Compound; Symmetry; System; Theory; Result
monoclinic SiSSe; C2/m; at 4 GPa; HSE06+D3; lowest zone-center optical phonon frequency (negative if imaginary) 89.43 cm^-1
tetragonal CoNi2Ga intermetallic; P4/mmm; -; HSEsol; lowest zone-center optical phonon frequency (negative if imaginary) 184.7 cm^-1
rhombohedral Cd7Se6Te; R3m; -; Stillinger-Weber (force field); lowest zone-center optical phonon frequency (negative if imaginary) 27.89 cm^-1
trigonal MoSi5C6; P3m1; -; MACE-MPA-0 (machine-learned potential); lowest zone-center optical phonon frequency (negative if imaginary) 90.33 cm^-1
orthorhombic Sr3Ga2SnPb intermetallic; Imm2; -; PET-OMAD-S (machine-learned potential); lowest zone-center optical phonon frequency (negative if imaginary) 22.38 cm^-1
tetragonal ScAl2N3 (scandium aluminum nitride); I-4m2; -2.25% uniaxial strain along [100]; PBEsol; "lowest zone-center optical phonon frequency (negative if imaginary) 193.1 cm^-1; lattice thermal conductivity (κ_xx + κ_yy + κ_zz)/3 at 300 K 90.12 W/(m K); phonon thermal conductivity perpendicular to the c-axis at 300 K 113.0 W/(m K); average κ_L at 300 K (isotopically pure) 90.18 W/(m K)"
Al3B2P3As2; R3m; -0.75% biaxial strain in the (0001) plane; HSEsol; lowest zone-center optical phonon frequency (negative if imaginary) 66.20 cm^-1
Mo3WO12; P1; -1.5% biaxial strain in the (001) plane; PBEsol; "lowest zone-center optical phonon frequency (negative if imaginary) 56.72 cm^-1; mean clamped-ion dielectric constant 6.190; zero-frequency electronic refractive index (directional average) 2.488"